Simulation summary

Formula  Space group  System  Functional  Remark  Result
bare copper(111)  -  tetrakis(dimethylamido)zirconium adsorbed on a full inhibitor layer of acetylacetone (enol) (bound by Hacac → C5H7O2* + ½ H2; 2.7 per nm²), less one molecule per cell,, 1.48 nm² cell  r2SCAN+rVV10  the inhibitors move aside, over an unknown barrier  shortest distance from the molecule's N to the surface's Cu 2.05 Å; shortest distance from the molecule's Zr to the surface's Cu 2.87 Å; height of the precursor's Zr above the undisturbed layer's top heavy atom -1.0 Å; net Bader charge of the adsorbed molecule 0.02 e
beta-Si3N4  P63/m  interstitial O, charge +1, spin 1/2, about C1 symmetry, nucleus: Si with 1 O at 1.66 Å and 3 N at 1.68 to 1.70 Å, 2.73 Å from the atom with the most spin  DD-PBE0 on HSE06 geometries  the isotropic part lacks core polarization  isotropic ²⁹Si hyperfine coupling a -33.7 MHz; axial ²⁹Si hyperfine coupling b (A∥ = a + 2b) -4.33 MHz
bond-breaking step HCOOH* → COOH* + hydrogen adatom on rhodium (111) with a preadsorbed CH2CHCH2 density of 3.0 nm⁻²  -  1.01 nm² cell  harmonic transition-state theory on RPBE//rev-vdW-DF2  any barrier to entering the layer is left out  log10 of the reaction probability per collision from the gas (300 °C, if the layer doesn't block it) -11.7
wurtzite Al0.67Sc0.33N with Ga on 16.7% of the cation sites  -  (0001) film at 0% biaxial strain, one quasi-random Al24Sc16Ga8N48 cell, uniform polarization reversal through the layered hexagonal structure  r2SCAN+rVV10  this method missed its lab check; real films switch at far lower fields  intrinsic coercive field from the path's steepest slope (forward) 23.6 MV/cm; intrinsic coercive field from the path's steepest slope (backward) 23.6 MV/cm
ZrSiO4 (amorphous)  -  reaction Zr-O + H2O → Zr-OH + H-O of one molecule with one Zr-O bond, at one 2.12 Å bond picked as typical, with the attacked Zr bonded to 7 O, and the leaving O to 3 Zr at angles of 109° and 132° to the bond  PBE0-D3(BJ) on r2SCAN+rVV10 geometries  a learned potential made the glass; the attacked bond doesn't fully break  calculated gap of the cell at Γ (at the transition state) 6.07 eV; calculated gap of the cell at Γ (in the product) 6.12 eV
HfCuGa  P63/mmc  r2SCAN structure  r²SCAN  the lattice has imaginary phonons at 295 K in one or more functionals  mean Fermi velocity 5.25 ×10⁵ m/s
low quartz (SiO2)  -  Fe at the Si position, net spin 3 μB at charge +1 and 4 μB at charge 0  HSE  such energies were too low in their lab check  vertical emission energy if radiative (electron capture at charge +1) 6.10 eV; vertical photoionization energy (hole release from charge +1) 1.72 eV
Pca2_1 HfO2 (001) slab in vacuum (6 cation layers)  -  polar axis c, 1×2 cell, with 2 × (OH⁻ added on the positive face and H⁺ added on the negative face), doped with 2 Sm for Hf and 1 O vacancy per 52 Å² cell, dopants in the outermost cation layer at the polarization's positive face  one-shot HSE06 on r2SCAN+rVV10 orbitals and geometries  the same calculation in r2SCAN+rVV10 missed its lab check; includes a lasting rearrangement of the host; the doped film is only metastable with the dopants in the middle  segregation energy from the film's middle (negative if favorable) -0.346 eV per Sm
Y-doped wurtzite Al0.75Sc0.25N with Y on 8.33% of cation sites  -  (0001) film at 0% biaxial strain, one quasi-random Al32Sc12Y4N48 cell  r2SCAN+rVV10  -  mean Born effective charge of Al (perpendicular to c) 2.63 e; mean Born effective charge of Al (along c) 2.74 e; mean Born effective charge of Y (perpendicular to c) 3.20 e; mean Born effective charge of Y (along c) 3.35 e; mean Born effective charge of Sc (perpendicular to c) 3.01 e; mean Born effective charge of Sc (along c) 3.29 e
isolated neutral Tc–Ir atom pair  -  lowest electronic state found, head-on collision, by centre-of-mass energy  scalar-relativistic r2SCAN  not checked against measurements; r2SCAN's free Tc atom has a configuration that isn't the lowest in CCSD(T); lacks spin-orbit coupling, which matters here  distance of closest approach (at 1 eV) 1.716 Å; distance of closest approach (at 3 eV) 1.663 Å; distance of closest approach (at 10 eV) 1.545 Å; distance of closest approach (at 30 eV) 1.385 Å; distance of closest approach (at 100 eV) 1.168 Å
a-InGaZnO4  -  O atom (bonded to 1 In, 1 Ga and 2 Zn; 3.53 Å from the defect) at interstitial H (charge -1; as H on metal; nearest metals Ga at 1.6 Å, Zn at 2.9 Å, Ga at 3.2 Å, In at 3.2 Å and Ga at 3.3 Å)  r²SCAN  such values missed their lab check; a learned potential made the glass; usually not the lowest form at this charge  quadrupole coupling C_Q of ¹⁷O -3.53 MHz; field-gradient asymmetry η 0.48
bimolecular oxidative-addition reaction between Ir(CH2CHCH2)(CO)2(g) and Si2H6(g) producing Ir(CH2CHCH2)(SiH3)2(CO)2(g)  -  -  ωB97X-D3(BJ)  -  Hirshfeld charge on the Ir in the first reactant 0.00 e; Si-Si distance (reacting bond in the second reactant) 2.33 Å; Si-Si Mayer bond order (reacting bond in the second reactant) 0.95; Hirshfeld charge on the Si at the reaction site in the second reactant 0.2 e
amorphous In-Ga-O with In:Ga = 3:1  -  O atom (bonded to 4 In; 3.68 Å from the defect) at an O vacancy (charge +2; the missing O was bonded to 3 In; nearest metals In at 2.2 Å, In at 2.3 Å, In at 2.3 Å, In at 3.6 Å and In at 3.6 Å)  LAK on r2SCAN geometries  such values missed their lab check; a learned potential made the glass; the sign means little, as η is near 1  quadrupole coupling C_Q of ¹⁷O -3.51 MHz
amorphous Al2O3 surface with F at an areal density of 7.2 atoms/nm²  -  C atom (in CH3; bonded to 3 H, and to Al of the surface) of reacted AlMe3 (split into C2H6Al (on F) and CH3 (on Al)), coverage 0.90 per nm²  r2SCAN on r2SCAN+rVV10 geometries  one small patch, and a learned potential made the glass; the surface is metastable, as it has a lower form; other products may be lower  Bader charge of C (ground state) -0.77 e; Bader charge of C (with the core hole, counting its charge) -1.39 e; adsorbate's gain of Bader electrons with the core hole (which overstates the charge transfer) 0.16
PtTl2  I4/mcm  r2SCAN structure  LAK  -  mean Fermi velocity 8.22 ×10⁵ m/s
the gas-phase dissociative ionization e⁻ + GaH2(SiMe3) → GaH(SiMe3)⁺ + H + 2 e⁻  -  -  ωB97M-V//ωB97X-D3(BJ)  not checked against measurements  thermochemical threshold energy at 0 K 9.10 eV